formula	space group	functional	result
monoclinic CsHg<sub>2</sub>Br<sub>5</sub>	#11	r²SCAN+rVV10	Br a-axis RMS displacement at 298 K 0.189 angstrom; root-mean-square displacement of bromine atoms along b at 298 K 0.180 angstrom; r.m.s. amplitude of thermal vibration of Br along the c-axis at T = 298 K 0.200 angstrom
rhombohedral Sr<sub>3</sub>NiIrO<sub>6</sub>	#167	r²SCAN+U	r.m.s. amplitude of thermal vibration of Sr along the c-axis at T = 298 K 0.079 angstrom; root mean square atomic displacement (Sr, ⊥ c, 298 K) 0.076 angstrom; r.m.s. amplitude of thermal vibration of Ni along the c-axis at T = 298 K 0.082 angstrom; root mean square atomic displacement (Ni, ⊥ c, 298 K) 0.100 angstrom; r.m.s. amplitude of thermal vibration of Ir along the c-axis at T = 298 K 0.054 angstrom; root mean square atomic displacement (Ir, ⊥ c, 298 K) 0.057 angstrom
PbVO3	P4mm	r²SCAN+U	r.m.s. amplitude of thermal vibration of Pb along the c-axis at T = 298 K 0.090 angstrom; root mean square atomic displacement (Pb, ⊥ c, 298 K) 0.080 angstrom; r.m.s. amplitude of thermal vibration of V along the c-axis at T = 298 K 0.083 angstrom; root mean square atomic displacement (V, ⊥ c, 298 K) 0.064 angstrom; r.m.s. amplitude of thermal vibration of O along the c-axis at T = 298 K 0.102 angstrom; root mean square atomic displacement (O, ⊥ c, 298 K) 0.092 angstrom
BaSrTiO4	I4mm	r²SCAN	r.m.s. amplitude of thermal vibration of Ba along the c-axis at T = 298 K 0.067 angstrom; root mean square atomic displacement (Ba, ⊥ c, 298 K) 0.076 angstrom; r.m.s. amplitude of thermal vibration of Sr along the c-axis at T = 298 K 0.077 angstrom; root mean square atomic displacement (Sr, ⊥ c, 298 K) 0.093 angstrom; r.m.s. amplitude of thermal vibration of Ti along the c-axis at T = 298 K 0.071 angstrom; root mean square atomic displacement (Ti, ⊥ c, 298 K) 0.070 angstrom
ScFe4P2	P42/mnm	r²SCAN	r.m.s. amplitude of thermal vibration of Sc along the c-axis at T = 298 K 0.075 angstrom; root mean square atomic displacement (Sc, ⊥ c, 298 K) 0.083 angstrom; r.m.s. amplitude of thermal vibration of Fe along the c-axis at T = 298 K 0.094 angstrom; root mean square atomic displacement (Fe, ⊥ c, 298 K) 0.077 angstrom; r.m.s. amplitude of thermal vibration of P along the c-axis at T = 298 K 0.067 angstrom; root mean square atomic displacement (P, ⊥ c, 298 K) 0.088 angstrom
CaBiSbO6	P-31c	r²SCAN	r.m.s. amplitude of thermal vibration of Ca along the c-axis at T = 298 K 0.079 angstrom; root mean square atomic displacement (Ca, ⊥ c, 298 K) 0.088 angstrom; r.m.s. amplitude of thermal vibration of Bi along the c-axis at T = 298 K 0.084 angstrom; root mean square atomic displacement (Bi, ⊥ c, 298 K) 0.061 angstrom; r.m.s. amplitude of thermal vibration of Sb along the c-axis at T = 298 K 0.079 angstrom; root mean square atomic displacement (Sb, ⊥ c, 298 K) 0.061 angstrom
rhombohedral iron(II) orthosilicate	#148	r²SCAN+U	r.m.s. amplitude of thermal vibration of Fe along the c-axis at T = 298 K 0.070 angstrom; root mean square atomic displacement (Fe, ⊥ c, 298 K) 0.073 angstrom; r.m.s. amplitude of thermal vibration of Si along the c-axis at T = 298 K 0.062 angstrom; root mean square atomic displacement (Si, ⊥ c, 298 K) 0.060 angstrom; r.m.s. amplitude of thermal vibration of O along the c-axis at T = 298 K 0.078 angstrom; root mean square atomic displacement (O, ⊥ c, 298 K) 0.075 angstrom
monoclinic TlHP<sub>2</sub>O<sub>7</sub>	#14	r²SCAN	P a-axis RMS displacement at 298 K 0.097 angstrom; root-mean-square displacement of phosphorus atoms along b at 298 K 0.091 angstrom; r.m.s. amplitude of thermal vibration of P along the c-axis at T = 298 K 0.108 angstrom; O a-axis RMS displacement at 298 K 0.145 angstrom; root-mean-square displacement of oxygen atoms along b at 298 K 0.134 angstrom; r.m.s. amplitude of thermal vibration of O along the c-axis at T = 298 K 0.144 angstrom
triclinic ZnIn<sub>2</sub>CrO<sub>6</sub>	#1	r²SCAN+U	Zn a-axis RMS displacement at 298 K 0.076 angstrom; root-mean-square displacement of zinc atoms along b at 298 K 0.074 angstrom; r.m.s. amplitude of thermal vibration of Zn along the c-axis at T = 298 K 0.091 angstrom; In a-axis RMS displacement at 298 K 0.064 angstrom; root-mean-square displacement of indium atoms along b at 298 K 0.064 angstrom; r.m.s. amplitude of thermal vibration of In along the c-axis at T = 298 K 0.069 angstrom
monoclinic Cs<sub>2</sub>K<sub>2</sub>RuO<sub>4</sub>	#12	r²SCAN	Ru a-axis RMS displacement at 298 K 0.103 angstrom; root-mean-square displacement of ruthenium atoms along b at 298 K 0.093 angstrom; r.m.s. amplitude of thermal vibration of Ru along the c-axis at T = 298 K 0.113 angstrom; O a-axis RMS displacement at 298 K 0.161 angstrom; root-mean-square displacement of oxygen atoms along b at 298 K 0.105 angstrom; r.m.s. amplitude of thermal vibration of O along the c-axis at T = 298 K 0.159 angstrom
ZrNiP2	P4/nmm	r²SCAN	r.m.s. amplitude of thermal vibration of Zr along the c-axis at T = 298 K 0.063 angstrom; root mean square atomic displacement (Zr, ⊥ c, 298 K) 0.066 angstrom; r.m.s. amplitude of thermal vibration of Ni along the c-axis at T = 298 K 0.083 angstrom; root mean square atomic displacement (Ni, ⊥ c, 298 K) 0.067 angstrom; r.m.s. amplitude of thermal vibration of P along the c-axis at T = 298 K 0.067 angstrom; root mean square atomic displacement (P, ⊥ c, 298 K) 0.073 angstrom
CsLuW2O8	P2/c	r²SCAN	W a-axis RMS displacement at 298 K 0.082 angstrom; root-mean-square displacement of tungsten atoms along b at 298 K 0.071 angstrom; r.m.s. amplitude of thermal vibration of W along the c-axis at T = 298 K 0.070 angstrom; O a-axis RMS displacement at 298 K 0.105 angstrom; root-mean-square displacement of oxygen atoms along b at 298 K 0.096 angstrom; r.m.s. amplitude of thermal vibration of O along the c-axis at T = 298 K 0.093 angstrom